With r2SCANh, we obtain for Cu16Mg7PtS8Se24Si8 in Cm, no. 8 a magnetic moment of 0.00 μB/atom.
With DFT-r2SCAN, we obtain for NdO4Pa in I41/amd, no. 141 a bulk modulus of 203 GPa.
With DFT-r2SCAN, we obtain for BaNb3O6 in Immm, no. 71 a bulk modulus of 150 GPa.
With r2SCAN+rVV10, we obtain for the (001) Cu2MgSiTe4 surface in I-42m, no. 121 an ionization potential of 4.87 eV.
With DFT-r2SCAN, we obtain for the (110) Ga2NV3 surface in P4132, no. 213 a surface energy of 1.86 J/m2.
Calculations on Bi5La3O12 in P-1, no. 2 with r2SCANh yield a computed band gap of 2.91 eV.
Calculations on I2Pb2Se in R-3m, no. 166 with HSE06+D3 yield a magnetic moment of 0.00 μB/atom.
Calculations on MgHf4Nb6Pb4C8 in P2/m with DFT-r2SCAN yield a shear modulus of 70 GPa and a Young's modulus of 178 GPa.
Calculations on O3-NaO2Sc with DD-RSH-CAM yield a computed band gap of 7.81 eV.
With DFT-r2SCAN, we obtain for As2MnNb11Te14 in Pm, no. 6 a shear modulus of 33 GPa and a Young's modulus of 83 GPa.
Calculations on BInNb2 in Cmcm, no. 63 with DFT-r2SCAN yield a volume of 16.4 Å³/atom.
Calculations on Co4Ge2Si7Th7 in P21/m, no. 11 with DFT-r2SCAN yield a largest atomic moment of 0.71 μB, a magnetisation of 0.00 T and a size of the spin polarisation at Fermi level of 0.00 %.
Calculations on In2Se4Sr in Pnma, no. 62 with the study of doping limits (r2SCAN+rVV10, against HSE06's band edges) yield a p-type doping limit above the valence-band top of 0.18 eV and a n-type doping limit below the conduction-band bottom of -0.48 eV.
Calculations on the (100) surface of Mg15AlTe8Se8 in Cm with DFT-r2SCAN yield a surface energy of 0.39 J/m2.
Calculations on Rh3BO6 in Pnma with DFT-r2SCAN yield a volume of 9.8 Å³/atom.
With r2SCAN+rVV10, we obtain for BaCuInS3 in Pna21 a shear modulus of 17 GPa and a Young's modulus of 47 GPa.
With DFT-r2SCAN, we obtain for AlMo8Si15 in P4mm, no. 99 a density of 6.26 g/cm³, an energy above competing phases of 2 meV/atom, a cohesive energy of 5.41 eV/atom and a states at Fermi level of 0.19 per eV per atom.
Calculations on the (311) surface of MgIr2Al in Fm-3m with DFT-r2SCAN yield a surface energy of 2.58 J/m2.
Calculations on CaNa8 in I4/mmm, no. 139 with DFT-r2SCAN yield a formation energy of 0.03 eV/atom.
With optB86b-vdW, we obtain for Cl31Dy15I16Mg2 in P1, no. 1 a density of 4.33 g/cm³ and an energy above competing phases of 59 meV/atom.
With DFT-r2SCAN, we obtain for CoPt2V in I4/mmm, no. 139 a shear modulus of 89 GPa and a Young's modulus of 235 GPa.
Calculations on La2OTe2 in Ibam with DFT-r2SCAN yield a mean surface energy of the equilibrium shape of 0.51 J/m², a share of the equilibrium shape on its main form of face of 25 %, a flatness of the equilibrium shape of 1.2, an elongation of the equilibrium shape of 1.19, a sphericity of the equilibrium shape of 0.92 and a formation energy of a 5 nm particle of -2.429 eV per atom.
With r2SCAN+rVV10, we obtain for As4K12O17 in P1, no. 1 a bulk modulus of 35 GPa.
With DFT-r2SCAN, we obtain for Co5Nb in P4/mmm, no. 123 a largest atomic moment of 2.05 μB, a magnetisation of 0.95 T, a size of the spin polarisation at Fermi level of 81 % and a lead of parallel spins over the best other order of 6 meV per magnetic atom.
Calculations on MgZnSi2As4 in I-4 with HSE06 with spin-orbit coupling where it matters, averaged at 300 K, over all directions yield a mean hole mass in HSE06 of 0.39 mₑ.
Calculations on the (101) PS4Sm surface in I41/acd, no. 142 with HSE06, with the vacuum from r2SCAN (remark: 4f levels left out) yield an ionisation energy by HSE06 at the most stable face of 6.60 eV.
Calculations on Cu3Ni16O19 in R3 with r2SCAN+U yield a largest atomic moment of 1.66 μB and a magnetisation of 0.00 T.
With DFT-r2SCAN, we obtain for NaSr2Co8Al6Si2 in P4/mmm (remark: the magnetic order is undecided) a magnetic moment of 0.01 μB/atom.
Calculations on Cu16Al16Si4O41 in P1 with r2SCAN+U+rVV10 (remark: the magnetic order is undecided) yield a largest atomic moment of 0.74 μB, a magnetisation of 0.03 T, a size of the spin polarisation at Fermi level of 100 % and a lead of parallel spins over the best other order of 0.0 meV per magnetic atom.
Calculations on NiY3 in Pnma, no. 62 with DFT-r2SCAN yield a largest atomic moment of 0.08 μB, a magnetisation of 0.08 T, a size of the spin polarisation at Fermi level of 3 % and a lead of parallel spins over the best other order of 7 meV per magnetic atom.
Calculations on substitutional F on the O site in Fr2O2Pb in P-1, no. 2 with derived from HSE06, and from the study of a defect (r2SCAN, against HSE06's band edges, with one trapped carrier's self-interaction removed) yield a formation energy of the ionised donor at the conduction-band bottom of 1.59 eV.
Calculations on Ba3CsLi3Pt3 in P4/nmm, no. 129 with r2SCAN+rVV10 yield a volume of 30.6 Å³/atom.